Within r2SCAN, the (101̄0) surface of Zn₃Ta (space group P6₃/mmc) (11.9 Å thick film) is found to have a calculated band gap Eg of 0.00 eV.
Within BEEF-vdW, the (0 0 1) surface of Ni₅Pd₂Co (space group Immm) (7.5 Å thick film) is found to have a magnetization M of 0.71 μ_B/atom.
Within PBEsol, Sn_Sb in ScNa₂SbTe₄ (space group P2/m) (sublattice concentration 1/4) is found to have a calculated widest gap in the density of states around EF of 0.835 eV and a calculated HOMO-LUMO gap of 0.000 eV.
Within LDA, the (1 0 0) surface of Ga₂STe₂ (space group Imm2) (10.3 Å thick film) (remark: doubtful: it includes the strain energy of another functional's geometry) is found to have a surface energy of 0.46 J/m^2.
Within r2SCAN+rVV10, Al_In (site 5 of 5) in Ga₃In₅TeSe₇ (space group P3m1) (sublattice concentration 1/15) is found to have a substitution energy E_sub of -0.43 eV.
Vac_Ga (q = 0) (next to 1 As, 1 Ga and 2 P) in Ga₂PAs (space group P2₁/m) (32-site supercell, all Δμ = 0 relative to the elemental phases) was studied in r2SCAN+D3(BJ)-ATM+SOC (remark: doubtful: it includes the strain energy of another functional's geometry), where its formation energy E_f equals 2.88 eV.
Within r2SCAN, Pb_Ge in Ge₃Si₃N₈ (space group P6̄) (sublattice concentration 1/6) is found to have a calculated widest gap in the density of states around EF of 2.681 eV and a calculated HOMO-LUMO gap of 2.681 eV.
The (112̄0) surface of Ga₂NiBa (space group R3̄m) (10.4 Å thick film) was studied in r2SCAN+SOC, where its surface energy equals 0.84 J/m^2.
The (100) surface of YMnFeGe2 (space group I-4m2) (3.9 Å film) was studied in r2SCAN, where its surface energy equals 1.51 J/m^2.
CoMgGe (space group P4/nmm) was studied in MS-PBEl, where its DOS near EF (about ±0.4 eV) equals 0.466 states/eV per atom.
A (110)-oriented film of Cu₂Au₈Mn (film thickness ~8 Å, plane indexed on the ordered lattice, Hg replacing the outermost Au atoms) was studied in PBEsol, where its magnetization M equals 0.39 μ_B/atom.
Within PBEsol, the (112̄0) surface of Y₂Mg₆Ca (space group P6/mmm) (13.5 Å thick film) is found to have a work function of 3.77 eV.